| formula | symmetry | system | experiment | theory | remark | result |
|---|---|---|---|---|---|---|
| ordered In0.5GaAl0.5Se3 | R3, No. 146 | - | - | LDA | doubtful | DOS within ~0.2 eV of E_F 0.014 states/eV per atom |
| HfSe2 | - | sheet | - | RPBE | - | average in-plane Young's modulus of the sheet 66.76 N/m |
| defect chalcopyrite mercury gallium selenide | - | ε_[001] = -1.5%, uniaxial | - | GGA-PBE | - | electron effective mass m* 0.11 m₀ |
| In4N3As | Pmm2 | at 10 GPa | - | GGA-PBEsol | - | DOS within ~0.2 eV of E_F 0.103 states/eV per atom |
| ordered MoS1.75Se0.25 | Pm, No. 6 | ε_[010] = +1.5%, uniaxial | - | PBE+D3(BJ) | - | unit-cell edge length a 5.458 angstrom; b lattice parameter 3.211 angstrom; length of lattice vector c 12.15 angstrom; crystallographic density D_x 5.360 g cm⁻³; average nearest-neighbor distance 2.405 angstrom; shortest Se nearest-neighbour distance 2.518 angstrom |
| Ga4Al3As7 | Cm | Cm order with 48% unlike pairs | - | r2SCAN+rVV10 | - | calculated electronic band gap 1.56 eV |
| Y3Ni7B2 | P63/mmc | - | - | GGA-PBE | - | magnetization M 0.00 μ_B/atom |
| rutile hafnium oxide | - | - | HfO2 (phase not stated): band gap 5.68 eV | GW (G0W0@PBE) | - | calculated electronic band gap 5.49 eV |